Calculated properties

Zr₃Pt₂NiGe₃ (P3m1, trigonal) (+0.5% (11-20) biaxial strain) was studied in PET-OMAD-S (machine-learned potential), where its volume equals 18.5 Å3/atom.

Within HISS, Sc₃Ag₂ (I4/mmm, tetragonal) is found to have a D(E) averaged from about 0.2 eV below to about 0.2 eV above EF of 0.551 states/eV per atom.